Simulation summary

Compound; Space group; Functional; Minimum first-shell distance around B [Å]; Largest B–ligand distance in the first coordination shell [Å]
InBAlN3; P21, No. 4; PBEsol; 1.584; 1.654
Ti4B3C; Pm; PBE; 1.758; 1.781
GaB3N2P2; Cm, No. 8; PBE+D3(BJ); 1.410; 1.665